Compound & Space group & System & Functional & Remark & Result & experiment \\
\hline
zinc aluminate spinel & Fd-3m & - & GGA-PBEsol & - & unit-cell edge length a 8.112 angstrom & a = 8.086 Å (spinel, X-ray diffraction) \\
α-quartz germania & - & - & GGA-PBEsol & doubtful & direction-averaged hole mass mh (harmonic mean) 5.216 m_e & - \\
trigonal Mo1 Se3 Te1 W1 & P3m1 & Bi atom occupying a W lattice site (BiW), 1 of 4 replaced & SCAN & doubtful: it includes the strain energy of another functional's geometry & energy of substitution 4.41 eV & - \\
L10 NiZn & P4/mmm & (110) surface, 5.8 Å film & WC & doubtful & electronic density of states near the Fermi level (within about 0.2 eV) 0.455 states/eV per atom & - \\
trigonal Co1 O2 Sr1 & P3121 & - & PET-OMat-S (machine-learned potential) & - & K0 89 GPa & - \\
trigonal Ge1 Si1 & P3m1 & - & PET-MAD-S 1.6 (machine-learned potential) & - & enthalpy of formation 0.01 eV atom⁻¹ & - \\
trigonal Fe1 Ni1 Pt1 & P3m1 & - & SevenNet-0 (machine-learned potential) & - & K0 206 GPa & - \\
tetragonal Co3 Fe2 Pt3 & P-4m2 & neutral missing Co atom (VCo) (next to 4 Co, 4 Fe and 4 Pt), supercell size: 32 atoms & GGA-PBE & - & average nearest-neighbor outward relaxation at the defect site -0.012 angstrom; maximum host-atom displacement Δr_max 0.070 angstrom & - \\